Computed values

At the ωB97M-V//ωB97X-D3(BJ) level, the gas-phase dissociative electron attachment e⁻ + HfCl(NMe2)3 → Hf(NMe2)3⁻ + Cl (remark: not checked against measurements) shows a thermochemical threshold Eth(0 K) of 5.62 eV.
At the GGA-PBEsol level, H diffusion along the Σ5 (310)[001] symmetric tilt grain boundary in fcc Rh (remark: the same calculation in r2SCAN missed its lab check) shows a segregation energy relative to the most stable site in bulk Rh (negative = favourable) of -0.34 eV.
According to HSE, a ruthenium interstitial defect (Ru_i) in B3 AlAs (remark: a lower state may be missing; less sure for a partly filled d or f shell; this method missed its lab check) has a (2+/+) thermodynamic transition level above the valence band edge of 0.47 eV, a (2+/+) thermodynamic transition level below the conduction band edge of 1.62 eV, a (+/0) thermodynamic transition level above the valence band edge of 0.98 eV and a (+/0) thermodynamic transition level below the conduction band edge of 1.11 eV.
According to r2SCAN+rVV10, Sn_4 on bare Si(100)-p(2×2) with tilted (buckled) dimers (most stable of the structures adsorbed flat) (remark: the flat form isn't level) has a closest Sn···Sn contact within the cluster of 3.02 Å, a d_min to surface Si of 2.64 Å, a Q_Bader of the cluster of 0.96 e, a net spin magnetization of the cluster by Hirshfeld partitioning of 0.0 Bohr magnetons and an adhesion energy relative to the free cluster frozen in its supported geometry (positive = bound) of 8.62 eV.
At the HSE level, a vacant O site with nitrogen introduced, located close to where amorphous Al2O3 meets the (001) face of bixbyite In2O3 (0.0 Å past interface 1 into the bixbyite In2O3) (remark: one site in one model; shallow levels aren't counted; includes a wider rearrangement of the stack) shows a thermodynamically stable charge state q at EF = Ev of bixbyite In2O3 of 3 e and a q_stable (EF = E_CBM of bixbyite In2O3) of -1 e.
At the r2SCAN+rVV10 level, the reaction BuNH2 → C4H10N* + H* (by C-H scission, on the surface's metal atoms; BuNH2 = butylamine) on pristine TiN(100) (1.16 nm² supercell) (remark: not checked against measurements) shows a reaction energy with the products still adsorbed, referenced to the separated reactants of -0.72 eV.
According to r²SCAN, the Al vacancy on Al/Y-terminated D019 Al3Y(10-10) (unreconstructed, termination with the lowest surface energy) (remark: not checked against measurements) has a ν0 along [001] from the Vineyard formula of 36 THz and an imaginary frequency of the transition state for diffusion along [001] (absolute value) of 3.1 THz.
At the PBE0-D3(BJ) level, gaseous FeCpH(CO)2 shows a shortest Fe-C bond length (center to ligand) of 1.738 Å, a largest Fe-C separation between central Fe and a ligand C of 2.091 Å, a central-atom-to-ligand Fe-H distance of 1.479 Å, an intrinsic atomic orbital charge on the central Fe of 0.61 e and a net Bader charge on the Fe center of 0.73 e.
According to r²SCAN, a defect pair of a hydrogen interstitial defect and a native oxygen interstitial (H_i–O_i) in indium gallium zinc oxide InGaZnO4 (No. 10) (cation-ordered cell, M = 0 μB at charge +1, M = 1 μB at charge 0, metastable structure in charge state +1) (remark: one charge is never the lowest (negative U); one vibration describes it poorly; from an extrapolated curve; such barriers missed their lab check, and real ones can be far lower) has an electron capture barrier Eb (classical, CCD, initial charge state q = +1) of 1.05 eV, a Marcus barrier for electron capture in charge state +1 of 0.34 eV, a ΔEb for hole capture, q = 0 (classical, from potential energy curves along the configuration coordinate) of 0.81 eV and a Marcus barrier for hole capture in charge state 0 of 0.23 eV.
At the ωB97M-V/SMD//B3LYP-D4 level, the reaction of the HF2⁻ anion with Si(GeH3)(OH)2–GeH3 (model compound for SiGe) that cleaves the Si–Ge linkage in water (no further explicit waters, etchant at 1 mol/L, associative path) (remark: this method missed its lab check; with so few waters the separated reactants lie too high, so the etchant seems too reactive) shows a ΔG(separated reactants → product complex) at 25 °C of -92.4 kJ mol⁻¹.
According to r2SCAN+rVV10, the ligand transfer F* + AlCl(CH3)2 → Cl* + AlF(CH3)2, which hands Cl to a top Zn atom (originally bonded to 4 F and 1 O; already with 1 Cl in place of as many F) on fluorinated wurtzite ZnO(10-10) with 11.9 F/nm² (1.34 nm² surface cell) (remark: this method missed its lab check on barriers; a higher saddle may lie on the way; a lower path may exist; the surface is metastable, as it has a lower form) has an intrinsic activation energy (relative to the adsorbed reactant) of 0.14 eV, an energy of the TS referenced to the separated reactants of -1.88 eV, a reverse activation energy from the adsorbed products of 0.53 eV and a largest cumulative energy rise from any state to a later one on the reaction and desorption pathway of 1.76 eV.
According to PBEsol Born charges, the cell's unreacted O-H bonds (7, held in place) around the step O-H* + SiMe3(NMe2) → O-SiMe3* + HNMe2 on amorphous Al2O3 with 7.2 OH per nm² (1.1 nm² cell) (remark: not checked against measurements; one small patch, and a learned potential made the glass; rough, from few k-points) has a total stretching-mode intensity IIR before the reaction step (surface-normal field) of 268 km/mol.